Within r²SCAN, MgHfPd (P4/nmm, #129) is found to have a C11 of 159 GPa, a C12 of 78.5 GPa, a C13 of 69.2 GPa, a C33 of 102 GPa, a C44 of 55.2 GPa and a C66 of 66.3 GPa.
MnTi₃Te₆ (R3̄, #148) was studied in r²SCAN, where its C15 equals 4.5 GPa.
Within r²SCAN, La2Pd3AgZn4 (P-4m2) is found to have a C11 of 108 GPa, a C12 of 74.4 GPa, a C13 of 92.2 GPa, a C33 of 111 GPa, a C44 of 25.1 GPa and a C66 of 11.3 GPa.
CaRuSi3 (I4mm) was studied in r²SCAN, where its C11 equals 117 GPa, its C12 equals 105 GPa, its C13 equals 94.5 GPa, its C33 equals 193 GPa, its C44 equals 46.2 GPa and its C66 equals 57.0 GPa.
ordered NbW₁.₅Mo₁.₅ (Immm, #71) was studied in r²SCAN, where its C44 equals 102 GPa, its C55 equals 98.9 GPa and its C66 equals 150 GPa.
Within r²SCAN, Ca₃Fe₂Cu₂As₄ (P2/c, #13) is found to have a C44 of 48.3 GPa, a C55 of 40.6 GPa, a C66 of 41.5 GPa, a C15 of -1.7 GPa, a C25 of 6.0 GPa and a C35 of -3.5 GPa.
AgInGeS4 (I-4) was studied in r²SCAN, where its C11 equals 50.7 GPa, its C12 equals 25.1 GPa, its C13 equals 28.7 GPa, its C33 equals 50.0 GPa, its C44 equals 25.3 GPa and its C66 equals 28.3 GPa.
Within r²SCAN, CaCu₂O₂ (I4₁/amd, #141) is found to have a C11 of 108 GPa, a C12 of 50.2 GPa, a C13 of 90.4 GPa, a C33 of 268 GPa, a C44 of 27.3 GPa and a C66 of 24.9 GPa.
Within r²SCAN, CoNiCuGe₂ (Pmma, #51) is found to have a C44 of 79.8 GPa, a C55 of 57.0 GPa and a C66 of 91.3 GPa.
MgAl₁₀O₁₆ (R3m, #160) was studied in r²SCAN, where its C11 equals 414 GPa, its C12 equals 130 GPa, its C13 equals 101 GPa, its C33 equals 385 GPa, its C44 equals 88.8 GPa and its C14 equals -39.1 GPa.
BaPdS₂ (Cmcm, #63) was studied in r²SCAN+rVV10, where its C44 equals 15.1 GPa, its C55 equals 12.2 GPa and its C66 equals 31.7 GPa.
Ba₄HfS₆ (R3̄c, #167) was studied in r²SCAN+rVV10, where its C11 equals 81.3 GPa, its C12 equals 31.9 GPa, its C13 equals 29.1 GPa, its C33 equals 113 GPa, its C44 equals 33.0 GPa and its C14 equals 0.4 GPa.